Simulation summary

The (100) facet of AuScGe (P4/nmm, tetragonal) (7.1 Å thick) was studied in GGA-PBE, where its work function φ equals 3.75 eV. The (100) facet of MoGeSi (I4mm, tetragonal) (6.6 Å thick) was studied in GGA-PBE, where its surface formation energy equals 2.24 J m⁻². Br substituting for Se (site 1 of 4) in W3MoSe8 (Pmm2) (1 in 16) was studied in PBE+D3(BJ), where its length of lattice vector a equals 3.273 Å, its cell length b equals 12.79 Å, its unit-cell edge length c equals 5.669 Å, its mean distance between the dopant and its 3 nearest neighbours equals 2.622 Å and its relative variation of the volume per atom equals -0.365 %. Within GGA-PBEsol, the (100) facet of BAlN2 (Pmn2_1, orthorhombic) (7.1 Å thick) is found to have a surface formation energy of 1.09 J m⁻². Within GGA-PBEsol, V3TiO8 (C2/m, monoclinic) is found to have a mean nearest-neighbour (NN) distance of vanadium for a coordination number of 6 of 1.911 Å. A thin film exposing the (100) face of PdBa2O3 (ca. 10 Å thick, outermost barium exchanged for strontium) was studied in r²SCAN, where its electronic density of states near the Fermi level (within about 0.2 eV) equals 0.281 states/eV per atom. InSc2La3N6 (P3m1, trigonal) was studied in GGA-PBE, where its length of lattice vector a equals 3.513 Å and its unit-cell edge length c equals 17.09 Å. Within GGA-PBEsol, the (110) facet of fluorite-type In2Au (4.6 Å thick) is found to have a surface formation energy of 0.71 J m⁻². A freestanding sheet of alpha-HgI2 (P4_2/nmc, tetragonal) (2 monolayers) was studied in PBE+D3(BJ), where its directional harmonic mean hole mass ⟨1/mh*⟩⁻¹ equals 0.740 m₀. Within r²SCAN, a neutral vacant aluminum site (site 1 of 3) in Al3Ga2InN6 (Cm, monoclinic) (cell size N_atoms = 36) is found to have a theoretical max. energy gap near EF of 1.293 eV and a theoretical gap between the highest occupied and lowest unoccupied levels of 0.317 eV. CuAl (R-3m, rhombohedral) was studied in GGA-PBE, where its length of lattice vector a equals 2.786 Å and its unit-cell edge length c equals 12.34 Å. Within HSE06@PBE, ordered Mg1.5Zn0.5SnO4 (R-3m, rhombohedral) is found to have a theoretical max. energy gap near EF of 3.136 eV and a theoretical gap between the highest occupied and lowest unoccupied levels of 3.136 eV.